[HSE06 hybrid DFT] baddeleyite-type HfO2, Fe_Hf defect, N↑ − N↓ equivalent to 6 μB at q = +2 and 5 μB at q = +1 (remark: the same atoms are lower as another defect; the spin is unsure; such energies were too low in their lab check): classical (Franck-Condon) emission energy for radiative electron capture at charge +2 = 4.24 eV
[r2SCAN meta-GGA] wurtzite GaN, Mn_Ga defect, N↑ − N↓ equivalent to 2 μB at q = +2 and 3 μB at q = +1 (remark: such energies were too low in their lab check): classical (Franck-Condon) emission energy for radiative electron capture at charge +2 = 1.32 eV, vertical photoionisation energy for hole release from charge state +2 = 1.04 eV
[DD-r²SCAN] 4H-SiC, W_i defect, N↑ − N↓ equivalent to 0 μB at q = +4 and 1 μB at q = +3 (remark: an unsure charge correction; such values missed their lab check): classical (Franck-Condon) emission energy for radiative electron capture at charge +4 = 2.70 eV, vertical photoionisation energy for hole release from charge state +4 = 0.81 eV
[r2SCAN meta-GGA] β-Si3N4 (space group P63/m), Re on Si's site, net spin 1 μB at charge -2 and 0 μB at charge -3 (remark: one charge is never the lowest (negative U); such energies were too low in their lab check): classical (Franck-Condon) emission energy for radiative electron capture at charge -2 = 0.99 eV, Franck-Condon photoionization energy for electron release from charge -3 = 2.63 eV, classical (Franck-Condon) emission energy for radiative hole capture at charge -3 = 2.35 eV, vertical photoionisation energy for hole release from charge state -2 = 4.00 eV
[HSE06 hybrid DFT] beta-Ga2O3 (space group C2/m), Ni on Ga's site, on the Ga site with 6 O neighbours at a mean 2.00 Å, net spin 1 μB at charge 0 and 2 μB at charge -1 (remark: a lower electronic state was found; the host also self-traps holes; such energies were too low in their lab check): classical (Franck-Condon) emission energy for radiative hole capture at charge -1 = 0.67 eV, vertical photoionisation energy for hole release from charge state 0 = 2.97 eV
[r2SCAN meta-GGA] diamond cubic Si (space group Fd-3m, No. 227), B_Si-Ni_i, N↑ − N↓ equivalent to 1 μB at q = 0 and 0 μB at q = -1 (remark: such energies were too low in their lab check): classical (Franck-Condon) emission energy for radiative electron capture at charge 0 = 0.47 eV, vertical photoionisation energy for hole release from charge state 0 = 0.30 eV
[HSE06 hybrid DFT] quartz (SiO2) (space group P3221, No. 154), v_Si defect, spin magnetic moments of 1 and 0 μB in charge states -3 and -4, respectively, metastable in charge state -3 (remark: an unsure charge correction; such energies were too low in their lab check): classical (Franck-Condon) emission energy for radiative electron capture at charge -3 = 1.35 eV, Franck-Condon photoionization energy for electron release from charge -4 = 3.69 eV, classical (Franck-Condon) emission energy for radiative hole capture at charge -4 = 4.13 eV, vertical photoionisation energy for hole release from charge state -3 = 6.47 eV
[DD-r²SCAN] InGaZnO4 (space group P2/m, No. 10), v_Ga defect, no cation disorder, net spin moment per supercell 1 μB in charge state -2 and 0 μB in charge state -3 (remark: one charge is never the lowest (negative U); the same atoms are lower as another defect; such values missed their lab check): classical (Franck-Condon) emission energy for radiative electron capture at charge -2 = 0.38 eV, Franck-Condon photoionization energy for electron release from charge -3 = 2.90 eV, classical (Franck-Condon) emission energy for radiative hole capture at charge -3 = 1.18 eV, vertical photoionisation energy for hole release from charge state -2 = 3.70 eV